With WC, we obtain for PdNiSn<sub>2</sub> in P-3m1, no. 164 a near-Fermi-level density of states (DOS, window half-width ≈ 0.2 eV) of 0.509 states/eV per atom and a Fermi velocity averaged over the Fermi surface of 7.246 10⁵ m/s. Calculations on gallium-site molybdenum in chalcopyrite silver gallium selenide (1 in every 10 substituted) with hybrid DFT (HSE06) (remark: doubtful) yield a calculated largest spacing between adjacent energy levels near the Fermi level of 0.609 eV. In experiments on undoped AgGaSe2 (chalcopyrite, I-42d), the band gap is 1.83 eV (300 K).